Simulation summary

formula  system  functional  remark  adsorption energy of the intact molecule, negative when bound [eV]
SiOCH, modeled as methylated amorphous SiO2 with 2.8 Si-CH3 and 1.4 OH per nm²  dicobalt hexacarbonyl tert-butylacetylene adsorbed, 1.45 nm² cell  optB88-vdW//r2SCAN+rVV10  not checked against measurements; one patch of a glass that a learned potential made; the slab may have a lower form  -0.97
β-Si3N4(0001) (surface groups per nm²: 6.0 Si-H, 6.0 NH)  tricarbonyl(2,3-dimethylbutadiene)ruthenium adsorbed, 1.50 nm² cell  r2SCAN+rVV10  not checked against measurements  -0.63